DFT-PBEsol predicts that HfZrTi2O8 (P2) (1 + 1 superlattice) has a mean distance from Hf to its 6 nearest neighbours of 2.070 Å and a mean distance from Zr to its 6 nearest neighbours of 2.092 Å.